Computed values

Task: estimate the r²SCAN + SOC result for holes in the valence band of calcium tin oxide (CaSnO3) in #62.
Answer: S at carrier concentration 1e+18 cm⁻³ and T = 900 K 882 μV K⁻¹, S at carrier concentration 1e+19 cm⁻³ and T = 900 K 684 μV K⁻¹, S at carrier concentration 1e+20 cm⁻³ and T = 900 K 486 μV K⁻¹ and S at carrier concentration 1e+21 cm⁻³ and T = 900 K 291 μV K⁻¹

Q: What does r²SCAN+U give for BaCoP2O8 in #148?
A: The rms vibrational amplitude of oxygen in the c direction at 298 K is 0.098 angstrom and the u_rms of O perpendicular to c at 298 K is 0.081 angstrom.

Task: estimate the r²SCAN + SOC result for conduction-band electrons in ScAlB2O6 in #148.
Answer: S at carrier concentration 1e+18 cm⁻³ and T = 900 K -875 μV K⁻¹, S at carrier concentration 1e+19 cm⁻³ and T = 900 K -677 μV K⁻¹, S at carrier concentration 1e+20 cm⁻³ and T = 900 K -478 μV K⁻¹ and S at carrier concentration 1e+21 cm⁻³ and T = 900 K -280 μV K⁻¹

Task: estimate the r2SCAN result for CaSnB2S6 in R-3 (at 300 K).
Answer: cubic-to-harmonic force ratio in percent at classical thermal displacements 18, percent of heat-carrying phonon scattering due to four-phonon processes 16 and wave-like tunneling share of κL in percent 9